DFT results

Formula & Space group & Case & Theory & Remark & Result \\
\hline
indium gallium zinc oxide (InGaZnO4) & P2/m & complex formed by a lithium substitutional on zinc and hydrogen at an interstitial site, ordered cation arrangement, net magnetization 1 μB (q = +1), 0 μB (q = 0) & DD-r2SCAN & such values missed their lab check & effective phonon energy (charge +1, along the +1/0 configuration coordinate) 30 meV; relaxation energy (charge 0, from the geometry of charge +1) 1.31 eV; Huang Rhys factor (charge 0, from the geometry of charge +1) 35; effective phonon energy (charge 0, along the +1/0 configuration coordinate) 34 meV; emission width at 0 K (electron capture at charge +1) 0.54 eV \\
monoclinic HfO2 & P21/c & interstitial H next to interstitial H, net spin 1 μB at charge +1 and 0 μB at charge 0, in a metastable form at charge +1 & r²SCAN & one charge is never the lowest (negative U); one vibration describes it poorly; such values missed their lab check & effective phonon energy (charge +1, along the +1/0 configuration coordinate) 85 meV; Huang Rhys factor (charge 0, from the geometry of charge +1) 48; effective phonon energy (charge 0, along the +1/0 configuration coordinate) 88 meV \\